formula; space group; system; functional; remark; result; experiment
SrZnSn; P63/mmc; -; r2SCAN; -; volume 28.2 Å³ per atom; -
NbP2Se7; C2/m, #12; spin-restricted; r2SCAN+rVV10; -; "density 4.26 g/cm³; cohesive energy 3.58 eV/atom"; -
rutile GeO2; P42/mnm; no spin; r2SCAN; -; "density 6.22 g/cm³; cohesive energy 5.00 eV/atom"; GeO2 (tetragonal, P42/mnm): density 6.239 g/cm³ (298 K), cohesive energy 4.9919 eV per atom (0 K)
HfGeF8; P21/c; -; r2SCAN+rVV10; -; "density 4.55 g/cm³; energy above competing phases 91 meV/atom; cohesive energy 5.04 eV/atom"; -
CrTiF7; C2221; -; r2SCAN+U+rVV10; -; volume 11.5 Å³ per atom; -
Mn3CoGa2; Cmmm, #65; -; r2SCAN; -; calculated band gap 0.00 eV; -
Cs8MoAs14S4; C2; (10-3) surface; r2SCAN+rVV10; -; surface energy 0.14 J/m²; -
InRu2O6; P4_2/mnm, #136; -; r2SCAN; -; bulk modulus 228 GPa; -
TaMo2AlB4; Pmmm, #47; -; r2SCAN; -; formation energy -0.60 eV per atom; -
Sc2SiSe5; Fddd, #70; -; r2SCAN+rVV10; -; formation energy -1.40 eV per atom; -
TiFe3Ga2; P-3m1, #164; -; r2SCAN; the magnetic order is undecided; "largest atomic moment 2.54 μB; magnetisation 0.84 T; size of the spin polarisation at Fermi level 68 %"; -
Nb2V5MnSiB4; Imm2, #44; spin-restricted; r2SCAN; -; "shear modulus 82.2 GPa; Young's modulus 220 GPa"; -
SrVF4; Cmc2_1, #36; -; r2SCAN+U; -; "largest atomic moment 2.24 μB; magnetisation 0.00 T; lead of parallel spins over the best other order -9 meV per magnetic atom"; -
Li3Ba3BeB23; P4mm, #99; -; r2SCAN; -; calculated band gap 0.00 eV; -
ZnMoO4; P2/c, #13; -; HSE06; -; calculated band gap 3.56 eV; band gap 3.22 eV (wolframite)
Ag2Ge2RuS5; P2_1, #4; -; r2SCAN+rVV10; the magnetic order is undecided; net magnetic moment 0.02 μB per atom; -
Bi2GeSe5; P-3m1, #164; -; r2SCAN+rVV10; -; formation energy -0.23 eV per atom; -
Mn3NiSi4; P2_1, #4; -; r2SCAN; -; bulk modulus 171 GPa; -
RuSnSi2As5; Pca21; -; r2SCAN+rVV10; -; "density 5.87 g/cm³; energy above competing phases 73 meV/atom; cohesive energy 4.06 eV/atom; states at Fermi level 0.11 per eV per atom"; -
PtCu2P2; I4/mcm, #140; -; r2SCAN+rVV10; -; formation energy -0.17 eV per atom; -
Cu2AgIn3; Cm, #8; -; r2SCAN; -; "density 8.39 g/cm³; energy above competing phases 21 meV/atom; cohesive energy 3.02 eV/atom; states at Fermi level 0.31 per eV per atom"; -
SrCu3Al2Os2O12; Pn-3, #201; -; r2SCAN+U; -; formation energy -1.89 eV per atom; -
NiAsO4; P2_1/c, #14; -; r2SCAN+U; -; "density 5.84 g/cm³; energy above competing phases 96 meV/atom"; -
Ir2OsO6; Pbcn, #60; -; r2SCAN; -; formation energy -0.91 eV per atom; -